Calculated properties

Task: estimate the r2SCAN result for amorphous Si79Al21 oxynitride with 78% N (remark: a learned potential made the glass).
Answer: total dielectric constant (electronic + ionic) 7.917

Q: What does HSE06 give for Ga at the La position (Ga<sub>La</sub>) in amorphous LaAlO<sub>3</sub> (mean value for the sites sampled) (remark: this method failed its lab check; a learned potential made the glass)?
A: The effective electron–electron correlation energy U (charge state -1) is -0.70 eV.